Calculated properties

r2SCAN+rVV10 gives a surface Al atom (bonded to 6 Ru and 3 Al, and to F of the adsorbate; level with the adsorbate-free surface's top heavy atom) beside reacted SiF4 (split into F3Si (on Ru) and F (on Al and Ru)) on bare RuAl(110) (coverage 1.00 per nm²) (remark: other products may be lower) a smallest bond length d(Al–Ru) of 2.50 Å, an Al-Ru bond length (max) of 2.76 Å, an Al-Al bond length (min) of 2.85 Å, a length of the longest aluminum–aluminum bond of 3.00 Å and an Al(surface)-F(adsorbate) bond distance of 1.77 Å.